Calculated properties

| crystal | system | method | remark | net growth per cycle (GPC) of Ru at 100 °C [atoms/nm²] | net growth per cycle (GPC) of Ru at 200 °C [atoms/nm²] | net growth per cycle (GPC) of Ru at 300 °C [atoms/nm²] | net growth per cycle (GPC) of Ru at 400 °C [atoms/nm²] |
|---|---|---|---|---|---|---|---|
| non-plasma ALD of ruthenium on (0001)-oriented ruthenium with (CH3)2NNH2 dosed after each Ru(C6H6)(tmm) pulse | doses: 10 Pa for 2 s then 100 Pa for 10 s, with 5 s purges, tmm: trimethylenemethane | a mean-field microkinetic model on r2SCAN+rVV10//rev-vdW-DF2 (worse than guessing on published processes) | this model missed its lab check; the model has no sink for the precursor's carbon, so any that stays limits growth; no growth of Ru, with solid C favoured; that may be false, as this functional puts deposition too far uphill | 0.00 | 0.00 | 0.00 | 0.00 |